Simulation summary

* isolated slab with 6 metal-atom layers built from bulk ferroelectric Pca21 ZrO2 in the (100) orientation, polar c axis, coverage of 1 H2O per 26 Å² on each face: r²SCAN+rVV10 (remark: not checked against measurements; the bare film is only metastable; sensitive to the arrangement of H) ionisation potential shift relative to the clean slab (measured from the bulk valence band maximum, averaged over the two faces) -0.61 eV